DFT results

TiSi2 (space group Fddd), Pd on Ti's site, with a the shortest axis and c the longest by PBEsol + defect scattering theory (remark: not checked against measurements) -> isotropic average of the dilute-limit defect resistivity per at.% 39.0 μΩ cm per at.%
H-terminated Si(001)-(2×1) with one subsurface Sn atom directly below the reaction site, reaction H* + H* → H2(g) (recombinative desorption) at the two atoms of one dimer (Si-H and Si-H), 2.36 nm² cell by transition-state theory on r2SCAN+rVV10 (remark: this method missed its lab check on barriers) -> log₁₀ of the first-order rate constant for barrier crossing at 400 °C, in s⁻¹ -5.6, log₁₀ of the first-order rate constant for barrier crossing at 600 °C, in s⁻¹ -1.2, log₁₀ of the first-order rate constant for barrier crossing at 800 °C, in s⁻¹ 1.5, log₁₀ of the first-order rate constant for barrier crossing at 1000 °C, in s⁻¹ 3.4
OSG network (SiCOH) of composition Si<sub>32</sub>C<sub>16</sub>O<sub>48</sub>H<sub>32</sub> whose bridging units are 25% CH<sub>2</sub>, one NO molecule by r2SCAN+rVV10 (remark: not checked against measurements; the glass is a bond-switching model; the search can miss sites where the gas takes an electron or reacts; in some cells a lower site may be missing) -> overall diffusion barrier along the optimal minimum-energy path (MEP) through the glass, referenced to the lowest-energy site (5-cell median) 0.63 eV, diffusion barrier height ΔE‡ + ΔZPE (highest point of the easiest path through the glass minus the lowest site, median of 5 cells) 0.65 eV
amorphous InGaZnO_x (In/Ga/Zn molar ratio 4/2/3), O atom (bonded to 2 In and 2 Zn; 3.49 Å from the defect) at interstitial H (charge +1; as a hydroxyl; nearest metals Ga at 2.5 Å, In at 2.5 Å, In at 2.6 Å, Ga at 2.7 Å and In at 2.8 Å) by r2SCAN (remark: such values missed their lab check; a learned potential made the glass) -> ¹⁷O C_Q 3.20 MHz, EFG tensor asymmetry 0.73
amorphous TiO<sub>2</sub> network, reaction Ti-O + NH3 → Ti-NH2 + H-O of one molecule with one Ti-O bond, at one 2.02 Å bond picked as typical, with the attacked Ti bonded to 6 O, and the leaving O to 3 Ti at angles of 109° and 129° to the bond by rev-vdW-DF2 on r2SCAN+rVV10 geometries (remark: barely checked against measurements; a learned potential made the glass; other bonds change too; probably about 0.2 eV too low, to judge by coupled cluster on molecules; the search is unsure in glasses with a metal; the attacked bond doesn't fully break) -> TS energy (relative to the isolated molecule and bare glass) 2.51 eV, activation energy relative to the molecule's lowest-energy state next to the bond 0.95 eV
clean (0001) facet of Ru, reaction Ru(EtCp)(NC4H4) → C11H12NRu* + H* (by C-H scission; Ru(EtCp)(NC4H4) = (ethylcyclopentadienyl)(pyrrolyl)ruthenium) at a full inhibitor layer of butanethiol (bound by BuSH → C4H9S* + ½ H2; 5.7 per nm²), less one molecule per cell,, 1.57 nm² cell by r2SCAN+rVV10 (remark: an unconfirmed saddle) -> partial charge of the reacting C atom at the transition state from Bader analysis -0.22 e, partial charge of the reacting H atom at the transition state from Bader analysis 0.00 e
the gas-phase ion-pair formation e⁻ + Hf(NH2)2(NMe2) → Hf(NH2)2⁺ + NMe2⁻ + e⁻ by PBE0-D3(BJ)//ωB97X-D3(BJ) (remark: not checked against measurements) -> 0 K thermochemical threshold energy 9.56 eV
Si dangling bond (two Si and one O back bonds) near the interface of HfO<sub>2</sub> on Si(001) with a SiO<sub>2</sub> interlayer, 0.6 Å into the Si from interface 1, the upper (001) face of Si against SiO2, total charge 0, reaction: Si-H → H in one of that atom's back bonds by RPBE + transition-state theory with a kT/h prefactor (remark: one path at one site in one model; the same calculation in HSE06 missed its lab check) -> log₁₀ of the forward reaction rate (s⁻¹) including zero-point energy at 125 °C -12.0, log₁₀ of the forward reaction rate (s⁻¹) including zero-point energy at 400 °C -1.6
HCO adsorbed on Ir(111) precovered with 3.9 CH per nm², 1.03 nm² cell by r2SCAN+rVV10//rev-vdW-DF2 (remark: the same calculation in rev-vdW-DF2 missed its lab check on clean surfaces) -> formation energy E<sub>f</sub> with respect to gaseous CH<sub>4</sub>, H<sub>2</sub>O and H<sub>2</sub> 1.41 eV, adsorption energy difference from the bare surface (positive if weaker) 0.22 eV
Si (space group Fd-3m), primary knock-on silicon atom, bonded to 4 Si, 144-atom cell at 0 K, kicked along [1 0.28 0.54], 26° from pointing at a bonded neighbour, on a line that passes 1.0 Å from the Si atom 2.1 Å ahead, one trajectory after a recoil of 20.6 eV by HSE06 on r2SCAN geometries (remark: not checked against measurements) -> trajectory's peak potential energy above that of the defect-free crystal 18.32 eV
uncovered (110) face of tungsten, intact adsorbed CO, coverage 0.88 per nm² by r2SCAN on r2SCAN+rVV10 geometries -> post-adsorption work function φ 5.03 eV
MoSi<sub>2</sub> (space group I4/mmm), B<sub>i</sub> center by r2SCAN + defect scattering theory (remark: not checked against measurements; only the initial slope, as a whole at.% may add far less; may not be converged with the cell's size) -> isotropic average of the dilute-limit defect resistivity per at.% 128 μΩ cm per at.%, dρ_0,a/dc (c → 0) 128 μΩ cm per at.%, out-of-plane (c-axis) residual resistivity per at.%, dilute limit 128 μΩ cm per at.%
gas-phase dissociation GaCl2(OCH2CF3)⁺ → GaCl2 + OCH2CF3⁺ (rearranged) by ωB97M-V//ωB97X-D3(BJ) (remark: not checked against measurements) -> dissociation energy at 0 K 1.23 eV
gas-phase dissociative ionization e⁻ + WCl5(NCMe) → WCl5⁺ + MeCN + 2 e⁻, NCMe: acetonitrile by B2GP-PLYP-D3(BJ)//ωB97X-D3(BJ) (remark: not checked against measurements) -> 0 K thermochemical threshold energy 9.32 eV
polar o-Hf<sub>0.5</sub>Zr<sub>0.5</sub>O<sub>2</sub> with 6.25% of the cations replaced by Lu and 1.56% of the O sites left vacant as compensation, (111) film at 0% biaxial strain, one quasi-random Hf15Zr15Lu2O63 cell by r2SCAN+rVV10 (remark: not checked against measurements) -> mean strain-clamped static permittivity, electronic plus ionic 22.6, static relative permittivity ε<sub>r</sub> along the film normal at constant strain 22.3, mean high-frequency relative permittivity 4.83, static dielectric constant along the long a axis at fixed strain 19.7, low-frequency dielectric constant along [010], clamped cell 23.9, static dielectric tensor component ε<sub>33</sub> at fixed strain, with 3 along the polar axis c 24.2
amorphous InGaZnO_x (In/Ga/Zn molar ratio 1/3/2), Ga atom (bonded to 4 O; 3.95 Å from the defect) at interstitial H (charge -1; as a hydroxyl; nearest metals Zn at 2.6 Å, In at 2.6 Å, In at 2.7 Å, Ga at 3.0 Å and Ga at 3.1 Å) by r2SCAN (remark: such values missed their lab check; a learned potential made the glass; metals trap two of the electrons, and in HSE06 such forms are almost never as stable as charge +1) -> ⁷¹Ga quadrupole coupling C_Q (eQV_zz/h) -23.6 MHz, EFG tensor asymmetry 0.41